crystal  space group  functional  remark  energy of mixing from LaGaO3 and LuGaO3 in the R-3c structure [meV/atom]
rhombohedral LaLuGa2O6  No. 155  DFT-LDA  doubtful: it includes the strain energy of another functional's geometry  16.59